DFT results

stannite-type InZn₂CuS₄; r2SCAN; hole-polaron mass m_pol 1.1 m_0
GaCuIrNi (Pmmm); r2SCAN; Ir quadrupolar coupling constant CQ (absolute value) 344 MHz; highest zero-field quadrupole resonance frequency of the Ir nuclei 178 MHz